Crystal  Case  Theory  Isotropic ¹³C hyperfine coupling constant [MHz]  ¹³C anisotropic hyperfine parameter b (A∥ = a + 2b) [MHz]  Integrated spin magnetization in the atom's Voronoi volume [electrons]
4H-carborundum  C-site Cl complexed with Si-site vanadium, 4H polytype, charge +1, spin 3/2, on the quasi-cubic site of C and the quasi-cubic site of Si, about Cs symmetry, nucleus: C with 4 Si at 1.87 to 1.89 Å, 5.9 Å from the atom with the most spin  PBEsol on HSE06 geometries  9.75  0.38  0.024
cubic diamond (carbon)  W on a lattice site (W<sub>C</sub>), charge +1, spin 1/2, about D2d symmetry, nucleus: C with 3 C at 1.50 to 1.52 Å and 1 W at 1.86 Å, 1.86 Å from the atom with the most spin, mean of 4 alike  DD-PBE0 on HSE06 geometries  -13.7  -0.74  0.021